Computed values

We ran r2SCAN+rVV10 on initially clean monoclinic ZrO2(-111) with 6.8 O per nm² each replaced by 2 Cl (1.33 nm² surface cell) (remark: a rebuilt layer, which a real surface needn't reach) and found that its highest occupied state of the slab relative to the vacuum level is -7.99 eV and its CBM of the slab vs. vacuum is -4.54 eV. When the reaction P2(g) → P2* (adsorption of a growth species) on H/GaP(001)-(2×2) (one H on each dimer, 1.18 nm² cell) is calculated with r2SCAN+rVV10 (remark: its k-points omit Γ, so the gap may be too wide), the highest occupied level of the slab (before adsorption, relative to vacuum) is -5.05 eV, the lowest unoccupied level of the slab (before adsorption, relative to vacuum) is -3.16 eV, the highest occupied level of the slab (with the molecule adsorbed, relative to vacuum) is -5.14 eV and the lowest unoccupied level of the slab (with the molecule adsorbed, relative to vacuum) is -3.95 eV. When the reaction GeH3SiH3(g) → GeH2SiH3* + H* (dissociative adsorption) at the two atoms of one dimer (bare Si and bare Si) on clean Si(001)-2×1 (2.36 nm² cell) is calculated with r2SCAN+rVV10 (remark: its k-points omit Γ, so the gap may be too wide), the energy of the slab's highest occupied state with respect to vacuum prior to reaction is -5.35 eV and the energy of the slab's lowest unoccupied state relative to the vacuum level before reaction is -4.77 eV. When the etch step (*Ge)(*GeH)GeF2 + HF(g) + H2O(g) → (*Ge)GeF3 + *GeH2 + H2O(g) (HF breaking the Ge-Ge chain bond, with H2O as the proton's relay; once the site has reacted with 1 HF) on hydrogen-terminated germanium (110) with one Ge-H bond per top-layer atom (1.36 nm² surface cell) is calculated with r2SCAN+rVV10 (remark: its k-points omit Γ, so the gap may be too wide), the energy of the highest occupied state of the initial slab, referenced to vacuum is -5.24 eV, the slab LUMO energy vs. vacuum before the reaction step is -3.19 eV and the highest occupied energy level of the slab relative to vacuum after the reaction step and removal of any gaseous product is -5.46 eV. We ran r2SCAN+rVV10 on the etch step (*O)3SiF + HCl(g) → (*O)2SiClF + *OH (HCl breaking the Si-O back bond) on α-cristobalite SiO2(101) with 4.9 F per nm² (1.63 nm² cell) and found that its energy of the highest occupied state of the initial slab, referenced to vacuum is -9.39 eV, its slab LUMO energy vs. vacuum before the reaction step is -2.33 eV and its dipole change Δμ per cell along the outward surface normal (TS minus starting surface) is -0.17 e Å. We ran r2SCAN+rVV10 on monoclinic HfO2(-111) bearing 2.3 terminal and 2.3 bridging OH groups per nm², after uptake of 4.6 HF per nm² (1.31 nm² surface cell) (remark: a rebuilt layer, which a real surface needn't reach) and found that its highest occupied state of the slab relative to the vacuum level is -6.51 eV and its CBM of the slab vs. vacuum is -1.64 eV. We ran r2SCAN+rVV10 on the etch step (*N)3Si(NH2) + HF(g) + H2O(g) → (*N)3SiF + H2O(g) + NH3(g) (HF replacing NH2, with H2O as the proton's relay) on amorphous Si3N4 with NH2 and NH surface densities of 4.3 and 4.3 nm⁻² (surface Si with pre-reaction bonds to N of 1.73, 1.73, 1.79 and 1.79 Å, of which the 1.73 Å one breaks, lateral cell area 1.16 nm²) (remark: its edge-sharing tetrahedra may be unusually reactive; one patch of a glass that a learned potential made; one site of one small amorphous model; the surface is metastable, as it has a lower form) and found that its highest occupied energy level of the slab relative to vacuum after the reaction step and removal of any gaseous product is -4.91 eV, its lowest unoccupied eigenvalue of the reacted slab, referenced to the vacuum level, with no gas-phase products present is -1.03 eV and its post-reaction outward dipole of the simulation cell minus that of the pre-reaction surface (any gas-phase product excluded) is -0.25 e Å. When the reaction MoCl5 → MoCl4* + Cl* (dissociative adsorption) on monolayer h-BN (1.35 nm² supercell) is calculated with r2SCAN+rVV10, the energy of the slab's highest occupied state with respect to vacuum prior to reaction is -6.42 eV and the energy of the slab's lowest unoccupied state relative to the vacuum level before reaction is -0.82 eV.